Computed values

Crystal & Space group & Method & Result & experiment \\
\hline
MgMn$_{2}$Br$_{6}$ & C2/m, monoclinic & r2SCAN+U+rVV10 shifted to the HSE06 gap & refractive index at long wavelengths 1.91; electronic permittivity 3.64; refractive index at 589 nm 1.95; birefringence at long wavelengths 0.040; birefringence at 589 nm 0.044; Abbe number 32 & - \\
ZnAl$_{2}$Te$_{3}$Se & P1, triclinic & r2SCAN+rVV10 shifted to the HSE06 gap & refractive index at long wavelengths 2.65; electronic permittivity 7.02; refractive index at 589 nm 2.87; birefringence at long wavelengths 0.031; birefringence at 589 nm 0.057; onset of direct absorption at 1 per μm 2.67 eV & - \\
CuCdNp$_{2}$O$_{8}$ & Cmmm, orthorhombic & r2SCAN shifted to the HSE06 gap & refractive index at long wavelengths 2.21; electronic permittivity 4.90; refractive index at 589 nm 2.29; birefringence at long wavelengths 0.264; birefringence at 589 nm 0.285; Abbe number 20 & - \\
La$_{3}$AtO$_{7}$ & Cmcm, orthorhombic & r2SCAN shifted to the HSE06 gap & refractive index at long wavelengths 2.19; electronic permittivity 4.81; refractive index at 589 nm 2.29; birefringence at long wavelengths 0.034; birefringence at 589 nm 0.014; Abbe number 16 & - \\
Rb2LiSbF6 & Fm-3m & r2SCAN shifted to the HSE06 gap with spin–orbit coupling & refractive index at long wavelengths 1.62; electronic permittivity 2.63; refractive index at 589 nm 1.65; Abbe number 33; onset of direct absorption at 1 per μm 5.61 eV; theoretical onset above band gap 0.54 eV & - \\
C$_{18}$H$_{22}$NiO$_{14}$ & P$\bar{1}$, triclinic & r2SCAN+rVV10 shifted to the HSE06 gap & refractive index at long wavelengths 1.73; electronic permittivity 2.99; refractive index at 589 nm 1.77; birefringence at long wavelengths 0.363; birefringence at 589 nm 0.411; Abbe number 22 & - \\
C$_{10}$H$_{8}$N$_{2}$O$_{2}$S$_{2}$Sn & P$\bar{1}$, triclinic & r2SCAN+rVV10 shifted to the HSE06 gap & refractive index at long wavelengths 1.98; electronic permittivity 3.93; refractive index at 589 nm 2.08; birefringence at long wavelengths 0.255; birefringence at 589 nm 0.302; Abbe number 13 & - \\
SrTiF$_{6}$ & R$\bar{3}$, rhombohedral & r2SCAN shifted to the HSE06 gap & refractive index at long wavelengths 1.47; electronic permittivity 2.15; refractive index at 589 nm 1.48; birefringence at long wavelengths 0.005; birefringence at 589 nm 0.005; Abbe number 54 & - \\
PuI$_{3}$ & R$\bar{3}$, rhombohedral & r2SCAN+rVV10 shifted to the HSE06 gap & refractive index at long wavelengths 2.01; electronic permittivity 4.06; refractive index at 589 nm 2.09; birefringence at long wavelengths 0.072; birefringence at 589 nm 0.104; onset of direct absorption at 1 per μm 2.84 eV & - \\
TlPaTeO$_{6}$ & P$\bar{3}$1c, trigonal & r2SCAN shifted to the HSE06 gap & refractive index at long wavelengths 1.93; electronic permittivity 3.73; refractive index at 589 nm 1.98; birefringence at long wavelengths 0.111; birefringence at 589 nm 0.118; Abbe number 24 & - \\
Rb$_{2}$HAsO$_{4}$·2H$_{2}$O & P2$_{1}$/c, monoclinic & r2SCAN shifted to the HSE06 gap & refractive index at long wavelengths 1.54; electronic permittivity 2.38; refractive index at 589 nm 1.55; birefringence at long wavelengths 0.026; birefringence at 589 nm 0.026; Abbe number 64 & - \\
K$_{3}$BiP$_{2}$S$_{8}$ & P2$_{1}$2$_{1}$2$_{1}$, orthorhombic & r2SCAN+rVV10 shifted to the HSE06 gap & refractive index at long wavelengths 2.23; electronic permittivity 4.99; refractive index at 589 nm 2.36; birefringence at long wavelengths 0.067; birefringence at 589 nm 0.092; Abbe number 13 & - \\
nickelaustinite (CaNi(AsO$_{4}$)(OH)) & - & r2SCAN+U shifted to the HSE06 gap & refractive index at long wavelengths 1.80; electronic permittivity 3.23; refractive index at 589 nm 1.82; birefringence at long wavelengths 0.027; birefringence at 589 nm 0.029; Abbe number 47 & refractive index 1.77 (nickelaustinite, at 589 nm, least principal value, natural, contains some Cu, Zn, Fe, Mg, Co) \\
KCeIn$_{2}$Br$_{6}$ & R3, rhombohedral & r2SCAN+U shifted to the HSE06 gap & refractive index at long wavelengths 1.79; electronic permittivity 3.21; refractive index at 589 nm 1.83; birefringence at long wavelengths 0.017; birefringence at 589 nm 0.020; Abbe number 27 & - \\
PbLu$_{2}$Te$_{4}$ & P2/m, monoclinic & r2SCAN+rVV10 shifted to the HSE06 gap & refractive index at long wavelengths 3.05; electronic permittivity 9.33; refractive index at 589 nm 3.58; birefringence at long wavelengths 0.086; birefringence at 589 nm 0.169; onset of direct absorption at 1 per μm 2.35 eV & - \\
SrVOF$_{5}$ & Pbcm, orthorhombic & r2SCAN shifted to the HSE06 gap & refractive index at long wavelengths 1.66; electronic permittivity 2.75; refractive index at 589 nm 1.68; birefringence at long wavelengths 0.080; birefringence at 589 nm 0.087; Abbe number 39 & - \\
BaMg$_{2}$Bi$_{2}$ & I4/mmm, tetragonal & r2SCAN shifted to the HSE06 gap with spin–orbit coupling & refractive index at long wavelengths 3.72; electronic permittivity 13.9; refractive index at 589 nm 4.38; birefringence at long wavelengths 0.366; birefringence at 589 nm 0.732; onset of direct absorption at 1 per μm 0.71 eV & - \\
Ca$_{4}$As$_{3}$ & Pbam, orthorhombic & r2SCAN+rVV10 shifted to the HSE06 gap & refractive index at long wavelengths 2.89; electronic permittivity 8.36; refractive index at 589 nm 3.43; birefringence at long wavelengths 0.093; birefringence at 589 nm 0.116; onset of direct absorption at 1 per μm 2.07 eV & - \\
NaLiGe$_{4}$O$_{9}$ & Pca2$_{1}$, orthorhombic & r2SCAN shifted to the HSE06 gap & refractive index at long wavelengths 1.72; electronic permittivity 2.97; refractive index at 589 nm 1.75; birefringence at long wavelengths 0.003; birefringence at 589 nm 0.003; Abbe number 50 & - \\
CsLaSe4 & P4/nbm & r2SCAN+rVV10 shifted to the HSE06 gap & refractive index at long wavelengths 2.47; electronic permittivity 6.11; refractive index at 589 nm 2.71; birefringence at long wavelengths 0.408; birefringence at 589 nm 0.553; onset of direct absorption at 1 per μm 2.40 eV & - \\
Rb$_{3}$NaMn$_{2}$Br$_{8}$ & P$\bar{3}$m1, trigonal & r2SCAN+U+rVV10 shifted to the HSE06 gap & refractive index at long wavelengths 1.69; electronic permittivity 2.87; refractive index at 589 nm 1.72; birefringence at long wavelengths 0.034; birefringence at 589 nm 0.036; Abbe number 32 & - \\
MnC6N2H4Br2 & P21, monoclinic & r2SCAN+rVV10 shifted to the HSE06 gap & refractive index at long wavelengths 1.83; electronic permittivity 3.35; refractive index at 589 nm 1.89; birefringence at long wavelengths 0.268; birefringence at 589 nm 0.309; onset of direct absorption at 1 per μm 2.76 eV & - \\
TlCaIO$_{6}$ & P$\bar{3}$1c, trigonal & r2SCAN shifted to the HSE06 gap & refractive index at long wavelengths 1.91; electronic permittivity 3.66; refractive index at 589 nm 1.95; birefringence at long wavelengths 0.096; birefringence at 589 nm 0.101; Abbe number 29 & - \\
Cs$_{2}$Rb$_{2}$BeSb$_{2}$ & R$\bar{3}$m, rhombohedral & r2SCAN+rVV10 shifted to the HSE06 gap & refractive index at long wavelengths 2.26; electronic permittivity 5.13; refractive index at 589 nm 2.74; birefringence at long wavelengths 0.282; birefringence at 589 nm 0.669; onset of direct absorption at 1 per μm 2.24 eV & - \\
C$_{32}$H$_{26}$CuN$_{8}$O$_{10}$ & P$\bar{1}$, triclinic & r2SCAN+rVV10 shifted to the HSE06 gap & refractive index at long wavelengths 1.73; electronic permittivity 3.00; refractive index at 589 nm 1.77; birefringence at long wavelengths 0.322; birefringence at 589 nm 0.361; Abbe number 25 & - \\
Pt$_{2}$RhO$_{6}$ & C2/m, monoclinic & r2SCAN+rVV10 shifted to the HSE06 gap & refractive index at long wavelengths 3.36; electronic permittivity 11.3; refractive index at 589 nm 1.94; birefringence at long wavelengths 1.470; birefringence at 589 nm 0.709; onset of direct absorption at 1 per μm 1.33 eV & - \\
ε-Zn(OH)$_{2}$ & - & r2SCAN shifted to the HSE06 gap & refractive index at long wavelengths 1.56; electronic permittivity 2.45; refractive index at 589 nm 1.58; birefringence at long wavelengths 0.002; birefringence at 589 nm 0.002; Abbe number 48 & refractive index 1.578 (wülfingite, at 589 nm, middle principal value) \\
KCo(SO$_{4}$)$_{2}$ & P$\bar{1}$, triclinic & r2SCAN+U shifted to the HSE06 gap & refractive index at long wavelengths 1.79; electronic permittivity 3.20; refractive index at 589 nm 1.92; birefringence at long wavelengths 0.200; birefringence at 589 nm 0.328; onset of direct absorption at 1 per μm 2.74 eV & - \\
CsPb$_{2}$GaF$_{8}$ & P$\bar{1}$, triclinic & r2SCAN shifted to the HSE06 gap with spin–orbit coupling & refractive index at long wavelengths 1.67; electronic permittivity 2.80; refractive index at 589 nm 1.70; birefringence at long wavelengths 0.038; birefringence at 589 nm 0.041; Abbe number 39 & - \\
C$_{2}$H$_{4}$N$_{4}$O & P2$_{1}$/c, monoclinic & r2SCAN+rVV10 shifted to the HSE06 gap & refractive index at long wavelengths 1.71; electronic permittivity 2.94; refractive index at 589 nm 1.74; birefringence at long wavelengths 0.481; birefringence at 589 nm 0.519; Abbe number 35 & - \\
matlockite-type EuIF & - & r2SCAN+rVV10 shifted to the HSE06 gap & refractive index at long wavelengths 1.92; electronic permittivity 3.70; refractive index at 589 nm 1.98; birefringence at long wavelengths 0.072; birefringence at 589 nm 0.081; Abbe number 22 & - \\
C$_{12}$H$_{14}$Cl$_{4}$N$_{2}$Pt & P$\bar{1}$, triclinic & r2SCAN+rVV10 shifted to the HSE06 gap & refractive index at long wavelengths 1.84; electronic permittivity 3.39; refractive index at 589 nm 1.89; birefringence at long wavelengths 0.336; birefringence at 589 nm 0.366; Abbe number 25 & - \\